DFT results

CuTe (copper monotelluride), ultrathin sheet; LDA; density of states within about 0.4 eV of the Fermi level 0.336 states/eV per atom